Within DFT (PBEsol), the (010) surface of W2Ga2Al7 (C2/m) (4.1 Å film) is found to have a work function of 4.00 eV.
a (100)-oriented tetragonal GeLaNPd surface (P4/nmm) (3.9-Å-thick slab) was studied in vdW-DF-cx (remark: doubtful), where its work function equals 2.57 eV.
The (11-20) surface of PtCu6 (R-3) (10.2 Å film) was studied in DFT (PBEsol), where its work function equals 4.65 eV.
Within r2SCAN meta-GGA, a (010)-oriented triclinic I2PdSe surface (P-1) (6.3-Å-thick slab) (remark: doubtful) is found to have a work function of 5.60 eV.
Within r2SCAN meta-GGA, a (100)-oriented monoclinic Mg2Sr3Zn7 surface (C2/m) (9.3-Å-thick slab) is found to have a work function of 3.03 eV.
Within DFT (PBEsol), a (11-20) slab of B4ScV (t ≈ 8 Å, outermost Sc atoms replaced with Lu) is found to have a work function of 4.29 eV.
The (100) surface of La4Y4Sc (I4/mmm) (10.6 Å film) was studied in vdW-DF, where its work function equals 2.15 eV.
Within r2SCAN meta-GGA, a (101)-oriented tetragonal Ga3Ti5 surface (I4/mcm) (4.4-Å-thick slab) is found to have a work function of 3.95 eV.
Within r2SCAN meta-GGA, a (100)-oriented monoclinic Al5CoCu4 surface (C2/m) (5.0-Å-thick slab) is found to have a work function of 3.95 eV.
a (110)-oriented tetragonal Al2AuTi3 surface (P4/mmm) (4.0-Å-thick slab) was studied in r2SCAN meta-GGA, where its work function equals 4.09 eV.
Within r2SCAN+SOC, a (110)-oriented monoclinic Au2Pd8Te surface (C2/m) (7.8-Å-thick slab) is found to have a work function of 4.83 eV.
Within MS1, the (100) surface of SrPdP (I41md) (10.5 Å film) is found to have a work function of 3.15 eV.
A bismuth dopant on a platinum site (BiPt) (site 3 of 3) in a sheet of ordered PtS1.5Se0.5 (1 out of 12) was studied in DFT (PBEsol), where its work function equals 5.10 eV.
Within SG4, a (100)-oriented tetragonal Au2Si2Yb surface (I4/mmm) (4.3-Å-thick slab) (remark: doubtful) is found to have a work function of 4.16 eV.
a (100)-oriented tetragonal La2PSb2Sc2 surface (I4/mmm) (9.6-Å-thick slab) was studied in HSE06 hybrid DFT, where its work function equals 3.16 eV.
Within r2SCAN meta-GGA, a (10-10)-oriented trigonal Ag2CoCu3 surface (P-3m1) (9.2-Å-thick slab) is found to have a work function of 4.34 eV.